In2GaTe4 [I-42m, No. 121]; r2SCAN+rVV10; ε″ (interband, 3 eV): 13; ε″ (interband, 5 eV): 11